Computed values

α-quartz SiO2, F_i–H_i pair, charge -1, spin 1/2, about C1 symmetry, nucleus: O with 2 Si at 1.57 to 1.68 Å, 2.43 Å from the atom with the most spin
functional: r2SCAN on HSE06 geometries
remark: this charge is never the stable one; in a test radical the isotropic part was over 25% off the all-electron value
isotropic ¹⁷O hyperfine coupling a: -8.55 MHz
axial ¹⁷O hyperfine coupling b (A∥ = a + 2b): -8.92 MHz

α-Al2O3 (R-3c), C on O's site next to N on O's site, charge 0, spin 1/2, about C1 symmetry, nucleus: O with 4 Al at 1.83 to 1.97 Å, 2.55 Å from the atom with the most spin
functional: r2SCAN on HSE06 geometries
remark: in a test radical the isotropic part was over 25% off the all-electron value
isotropic ¹⁷O hyperfine coupling a: -13.9 MHz
axial ¹⁷O hyperfine coupling b (A∥ = a + 2b): -7.00 MHz

monoclinic HfO2 (P21/c), interstitial Ti, charge +1, spin 1/2, about Ci symmetry, nucleus: O with 1 Ti at 2.02 Å and 3 Hf at 2.15 to 2.17 Å, 2.02 Å from the atom with the most spin, mean of 2 alike
functional: PBEsol on HSE06 geometries
isotropic ¹⁷O hyperfine coupling a: 1.94 MHz
axial ¹⁷O hyperfine coupling b (A∥ = a + 2b): -3.90 MHz
quadrupole coupling eQVzz/h of ¹⁷O: 1.01 MHz
net spin on the atom (in its Voronoi cell): 0.037 electrons

ZnGaInO4 (P2/m), Sn_Ga–O_i pair, Ga and Zn ordered in rows, charge 0, spin 1/2, about C1 symmetry, nucleus: O with 1 Ga at 1.84 Å, 2 Zn at 2.14 to 2.15 Å and 1 In at 2.38 Å, with the most spin
functional: PBEsol on HSE06 geometries
remark: this charge is never the stable one
isotropic ¹⁷O hyperfine coupling a: -54.6 MHz
axial ¹⁷O hyperfine coupling b (A∥ = a + 2b): -74.2 MHz
quadrupole coupling eQVzz/h of ¹⁷O: -6.20 MHz
net spin on the atom (in its Voronoi cell): 0.453 electrons

B4 ZnO, Va_Zn center, charge 0, spin 1, about Cs symmetry, nucleus: O with 3 Zn at 2.00 to 2.01 Å, with the most spin, mean of 2 alike
functional: PBEsol on HSE06 geometries
isotropic ¹⁷O hyperfine coupling a: -8.43 MHz
axial ¹⁷O hyperfine coupling b (A∥ = a + 2b): -27.2 MHz
quadrupole coupling eQVzz/h of ¹⁷O: -2.57 MHz
net spin on the atom (in its Voronoi cell): 0.403 electrons

monoclinic ZrO2, Al_Zr center, charge +1, spin 1, about C1 symmetry, nucleus: O with 1 Al at 2.00 Å and 3 Zr at 2.13 to 2.36 Å, 2.89 Å from the atom with the most spin
functional: r2SCAN on HSE06 geometries
remark: a lower, rearranged state exists; in a test radical the isotropic part was over 25% off the all-electron value
isotropic ¹⁷O hyperfine coupling a: -3.96 MHz
axial ¹⁷O hyperfine coupling b (A∥ = a + 2b): -3.44 MHz